LaCN2Br (space group P21/m) (on the lattice of LaCN2Cl) was studied in r2SCAN meta-GGA, where its lowest optical phonon at the zone centre (negative if imaginary) equals 81.47 cm⁻¹, its mean electronic relative permittivity equals 4.858 and its long-wavelength refractive index (mean over directions) equals 2.204.
LaMgAg2In2 (space group P-3m1, no. 164) was studied in HISS, where its volume equals 24 Å³/atom.
Within SevenNet-0 (machine-learned potential), Cs2AuI (space group R-3m, no. 166) is found to have a shear modulus (Hill average) of 2.05 GPa, a Young's modulus (Hill average) of 5.66 GPa, an elastic constant C11 of 12.07 GPa, an elastic constant C12 of 5.75 GPa, an elastic constant C13 of 7.51 GPa and an elastic constant C33 of 7.40 GPa.
Within r2SCAN meta-GGA, Ti3Pd5 (space group P4/mmm, no. 123) (-1.6% (110) biaxial strain) is found to have a strain normal to the (110) plane of 1.266 %.